{"compound": "amorphous InGaZnO4", "system": "O atom (bonded to 2 In, 1 Ga and 1 Zn; 3.11 Å from the defect) at an O vacancy (charge 0; the missing O was bonded to 3 In and 1 Ga; nearest metals Ga at 1.8 Å, In at 2.0 Å, In at 2.3 Å, In at 2.6 Å and Ga at 3.6 Å)", "method": "r2SCAN meta-GGA", "remark": "not checked against measurements; a learned potential made the glass; it may ionize in a larger cell; with the core hole its sign may differ", "initial-state O 1s binding-energy shift (relative to its element's mean in the defect-free film) [eV]": 0.37, "initial-state O 1s binding-energy shift (relative to the same atom without the defect) [eV]": -0.01}